formula, symmetry, method, remark, result
MgPb2Sn2Te5, Imm2, r2SCAN, -, reciprocal of the direction-averaged inverse hole effective mass 0.170 m_e
CaYAgS3, C2/m, SG4, doubtful, reciprocal of the direction-averaged inverse hole effective mass 0.413 m_e
KSbTe2, C2/c, r2SCAN, doubtful, reciprocal of the direction-averaged inverse hole effective mass 1.471 m_e
Bi2CaSrF10, C2, PBEsol, -, reciprocal of the direction-averaged inverse hole effective mass 2.185 m_e; highest Γ-point phonon frequency of the simulation cell 423.3 cm-1
HfBa2Se4, I4/mmm, r2SCAN, -, reciprocal of the direction-averaged inverse hole effective mass 0.772 m_e
ZrInLiSe3, P21/m, r2SCAN, -, reciprocal of the direction-averaged inverse hole effective mass 0.486 m_e
Pb4SSeTe2, Pm, r2SCAN, -, reciprocal of the direction-averaged inverse hole effective mass 0.147 m_e
Bi2Ca5O2, P4/mmm, PBEsol, -, reciprocal of the direction-averaged inverse hole effective mass 0.175 m_e; polycrystalline shear modulus in the Voigt-Reuss-Hill approximation 34.40 GPa; Hill Young's modulus E_H 85.30 GPa; single-crystal elastic constant C11 89.54 GPa; single-crystal elastic constant C12 53.68 GPa; single-crystal elastic constant C13 25.18 GPa
V2HfO4, Imma, PBEsol, -, reciprocal of the direction-averaged inverse hole effective mass 0.539 m_e; polycrystalline shear modulus in the Voigt-Reuss-Hill approximation 72.53 GPa; Hill Young's modulus E_H 197.0 GPa; maximum site-projected spin moment 1.737 μ_B; Poisson's ratio (Voigt–Reuss–Hill average) 0.358
H2Sb2ZrO6, P-3m1, rVV10, doubtful: it relaxed to a cell whose proportions differ from the given one's by over 8%, reciprocal of the direction-averaged inverse hole effective mass 2.374 m_e
BiScO4, Cmmm, LDA, doubtful: the gap is so narrow that the bands may be inverted, reciprocal of the direction-averaged inverse hole effective mass 1.566 m_e
BiTaLu2O8, C2, r2SCAN, -, reciprocal of the direction-averaged inverse hole effective mass 2.259 m_e